First-principles data

Nb2S3Se in P3m1; LDA; density of states within about 0.2 eV of the Fermi level: 0.897 states/eV per atom
Hf1 Nb1 Se2 Te2, atomically thin sheet; PBE; density of states within about 0.2 eV of the Fermi level: 0.510 states/eV per atom
Al1 In3 N2 Sb2 in Pmm2, -1.6% [010] uniaxial strain; PW91; density of states within about 0.2 eV of the Fermi level: 0.363 states/eV per atom
Cu2 P1 S2 Sc1 in I4/mmm, -3% [100] uniaxial strain; r2SCAN; density of states within about 0.2 eV of the Fermi level: 0.696 states/eV per atom